Crystal; System; Method; Energy relative to the P63mc structure [meV/atom]
2H-SiC; wurtzite starting geometry; r2SCAN; 4.19